We ran BEEF-vdW on an intermetallic FePdAl2(110) slab (space group P4/mmm) (4.1 Å slab) and found that its magnetization M is 0.62 μB/atom.

We ran PBEsol on the cerium palladium silicide CePd2Si2 (space group I4/mmm) (remark: doubtful) and found that its magnetization M is 0.06 μB/atom.

When a (110)-oriented surface of cesium uranium gold telluride CsUAuTe3 (space group Cmcm) (8.4 Å slab) is calculated with PBEsol, the magnetization M is 0.33 μB/atom.

We ran HISS on a CuGdOSe(100) slab (space group P4/nmm) (3.9 Å slab) and found that its magnetization M is 1.75 μB/atom.

When the barium manganese nitride Ba3MnN3 (space group P63/m) is calculated with PBEsol, the magnetization M is 0.13 μB/atom.

When VCa6SO7 (space group F-43m) is calculated with r²SCAN, the magnetization M is 0.07 μB/atom.

We ran LDA on a (10-10)-oriented surface of palladium iron telluride PdFeTe2 (space group P-3m1) (10.3 Å slab) and found that its magnetization M is 0.46 μB/atom.

When a (11-20)-oriented surface of sodium lithium copper fluoride NaLiCuF6 (space group P312) (5.0 Å slab) is calculated with PBEsol, the magnetization M is 0.11 μB/atom.

We ran PBEsol on intermetallic Fe5Co4 (space group I4/mmm) and found that its magnetization M is 2.20 μB/atom.

We ran PBEsol on intermetallic Cr3Au5 (space group Cmmm) (remark: not the ground state; doubtful: it relaxed to a cell whose proportions differ from the given one's by over 8%) and found that its magnetization M is 1.51 μB/atom.

We ran vdW-DF-cx on Y4Co4InGa (space group C2) and found that its magnetization M is 0.12 μB/atom.

When a thortveitite-type Mn2As2O7(110) slab (5.2 Å slab) is calculated with LDA (remark: not the ground state), the magnetization M is 0.91 μB/atom.